{"formula": "plutonium chloride PuCl3", "sg": "P63/m, no. 176", "case": "(0001) surface, film 8.3 angstroms in thickness", "xc": "PET-OMat-S (machine-learned potential)", "surface formation energy [J m⁻²]": -0.05}
{"formula": "Np2Pt2In", "sg": "P4/mbm", "case": "(100) surface, 7.6 Å film", "xc": "LDA", "remark": "not the ground state; doubtful: it includes the strain energy of another functional's geometry", "surface formation energy [J m⁻²]": 1.79}
{"formula": "calcium platinum silicide Ca3Pt4Si2", "sg": "C2/m, no. 12", "case": "(0 1 0) surface, film 8.5 angstroms in thickness", "xc": "r2SCAN+SOC", "surface formation energy [J m⁻²]": 1.18}
{"formula": "NbRu3Ge2", "sg": "P4/mmm", "case": "(101) surface, 11.4 Å film", "xc": "GGA-PBEsol", "surface formation energy [J m⁻²]": 2.28}
{"formula": "MoMnFeAl", "sg": "F-43m", "case": "(110) surface, 6.1 Å film", "xc": "rev-vdW-DF2", "remark": "doubtful: it includes the strain energy of another functional's geometry", "surface formation energy [J m⁻²]": 2.85}
{"formula": "ordered Sn0.5Ge0.5O2 (1 1 0) surface", "sg": "I41md, no. 109", "case": "film 9.2 angstroms in thickness", "xc": "HISS", "remark": "doubtful: it includes the strain energy of another functional's geometry", "surface formation energy [J m⁻²]": 1.21}
{"formula": "potassium gold oxide KAuO2", "sg": "Cmcm, no. 63", "case": "(1 0 0) surface, film 4.3 angstroms in thickness", "xc": "HSE06", "surface formation energy [J m⁻²]": 0.16}
{"formula": "intermetallic PtAg3Zn4 (1 1 0) surface", "sg": "P4/mmm, no. 123", "case": "film 6.1 angstroms in thickness", "xc": "GGA-PBEsol", "surface formation energy [J m⁻²]": 1.28}
{"formula": "intermetallic Co3Ag (11-20) surface", "sg": "P-6m2, no. 187", "case": "film 7.7 angstroms in thickness", "xc": "WC", "remark": "doubtful: it includes the strain energy of another functional's geometry", "surface formation energy [J m⁻²]": 2.36}
{"formula": "niobium iridium silicide Nb2IrSi2", "sg": "P4/mbm, no. 127", "case": "(1 0 0) surface, film 6.1 angstroms in thickness", "xc": "r2SCAN+SOC", "surface formation energy [J m⁻²]": 2.38}
{"formula": "titanium telluride Ti2Te", "sg": "I4/mmm, no. 139", "case": "(0 0 1) surface, film 13.1 angstroms in thickness", "xc": "PET-MAD-S 1.6 (machine-learned potential)", "surface formation energy [J m⁻²]": 2.35}
{"formula": "Sr3Zn3Ga", "sg": "P-1", "case": "(001) surface, 14.6 Å film", "xc": "PET-MAD-S 1.6 (machine-learned potential)", "remark": "doubtful: the cell's symmetry or starting geometry may have kept it from a lower structure", "surface formation energy [J m⁻²]": 0.74}
{"formula": "intermetallic Mg4Rh2Ag3 (10-10) surface", "sg": "P-3m1, no. 164", "case": "film 7.7 angstroms in thickness", "xc": "optB86b-vdW", "remark": "doubtful: it includes the strain energy of another functional's geometry", "surface formation energy [J m⁻²]": 1.57}
{"formula": "Na3SmBr6", "sg": "R-3", "case": "(11-20) surface, 3.7 Å film", "xc": "r²SCAN", "surface formation energy [J m⁻²]": 0.17}
{"formula": "SnGe4Se2Te3", "sg": "R3m", "case": "(11-20) surface, 6.2 Å film", "xc": "HSE12", "remark": "doubtful: it includes the strain energy of another functional's geometry", "surface formation energy [J m⁻²]": 0.30}
{"formula": "Na3ScF6", "sg": "P21/c", "case": "(001) surface, 16.2 Å film", "xc": "LDA", "remark": "doubtful: it includes the strain energy of another functional's geometry", "surface formation energy [J m⁻²]": 0.51}
{"formula": "YCoSi", "sg": "P4/nmm", "case": "(100) surface, 7.8 Å film", "xc": "HSE06", "remark": "doubtful: it includes the strain energy of another functional's geometry", "surface formation energy [J m⁻²]": 1.78}
{"formula": "NbHf3CN2 (1 0 0) surface", "sg": "I4mm, no. 107", "case": "film 11.2 angstroms in thickness", "xc": "r²SCAN", "surface formation energy [J m⁻²]": 1.69}
{"formula": "titanium rhodium nitride Ti2RhN", "sg": "R-3m, no. 166", "case": "(11-20) surface, film 8.7 angstroms in thickness", "xc": "GGA-PBEsol", "surface formation energy [J m⁻²]": 2.46}
{"formula": "Ga2Al3Sb5", "sg": "I-4m2", "case": "(100) surface, 8.7 Å film", "xc": "r²SCAN", "surface formation energy [J m⁻²]": 0.61}
{"formula": "Rh2BaGeP (1 0 0) surface", "sg": "I4mm, no. 107", "case": "film 6.0 angstroms in thickness", "xc": "HSE12s+SOC", "remark": "doubtful: it includes the strain energy of another functional's geometry", "surface formation energy [J m⁻²]": 1.21}
{"formula": "Fe3Co3Ni", "sg": "R3m", "case": "(11-20) surface, 6.2 Å film", "xc": "MEAM (force field)", "surface formation energy [J m⁻²]": 2.20}
{"formula": "intermetallic SrPd2In (11-20) surface", "sg": "P63/mmc, no. 194", "case": "film 9.2 angstroms in thickness", "xc": "optB88-vdW", "remark": "doubtful: it includes the strain energy of another functional's geometry", "surface formation energy [J m⁻²]": 0.99}
{"formula": "intermetallic Au8AgZn6 (0001) surface", "sg": "R-3, no. 148", "case": "film 10.6 angstroms in thickness", "xc": "r2SCAN+SOC", "remark": "doubtful: it includes the strain energy of another functional's geometry", "surface formation energy [J m⁻²]": 0.81}